DFT results

r²SCAN+rVV10 run on Cs₂SiAs₂ (Ibam), (010)-oriented surface, top layer Cs, then As, from the bulk band edges finished: ionization energy = 2.12 eV
r²SCAN+U run on alpha-FeSO₄, (001)-oriented surface, top layer a half-occupied layer of Fe, then O, from the bulk band edges finished: ionization energy = 5.34 eV
r²SCAN+rVV10 run on Bi₂OS₂ (P4/nmm), (100)-oriented surface, top layer Bi₂OS₂, then Bi₂OS₂, from the bulk band edges finished: ionization energy = 5.16 eV
r²SCAN+rVV10 run on KCaBr₃ (Pnma), (010)-oriented surface, top layer a half-occupied layer of KBr, then Br, from the bulk band edges finished: ionization energy = 6.83 eV
r²SCAN+rVV10 run on TeSeO (P2₁/m), (001)-oriented surface, top layer Se, then Te, from the bulk band edges finished: ionization energy = 6.03 eV
DFT-r2SCAN run on Ag2P2O7 (C2/m), (001) surface, ending in half a plane of Ag over 2 O, from the bulk band edges finished: ionization energy = 7.20 eV
r²SCAN+rVV10 run on Rb₃BAs₂ (C2/c), (001)-oriented surface, top layer Rb, then As, from the bulk band edges finished: ionization energy = 2.37 eV
DFT-r2SCAN run on Ca₂BiO₄ (Fd3̄m), (311)-oriented surface, top layer O (out of 4 O), then a half-occupied layer of Ca, 3 O (out of 4 O) and Bi, from the bulk band edges finished: ionization energy = 4.36 eV
DFT-r2SCAN run on CuAuSeS₃ (P2₁/m), (001)-oriented surface, top layer S, then Cu, from the bulk band edges finished: ionization energy = 5.24 eV
DFT-HSE06 run on Rb₂Mo₃O₉(SeO₃) (P6₃), (101̄0)-oriented surface, top layer a half-occupied layer of O, then a half-occupied layer of O and O, from the bulk band edges finished: ionization energy = 8.08 eV
r²SCAN+U run on Sc₃WO₇ (C222₁), (001)-oriented surface, top layer a half-occupied layer of Sc₂O₃, then 2 O, from the bulk band edges finished: ionization energy = 4.73 eV
DFT-r2SCAN run on SrCaF₄ (R3̄m), (0001)-oriented surface, top layer F, then Ca, from the bulk band edges finished: ionization energy = 8.42 eV